Simulation summary

We ran HSE06 on a Si dangling bond (backed by three Si, a centre of the Pb family) with N in place of the Si near the interface of SiO2 on Si(001) (model 3) (0.9 Å into the Si from interface 1) (remark: one site in one model; shallow levels aren't counted) and found that its stable defect charge state q from VBM to CBM of Si is 0.00 e.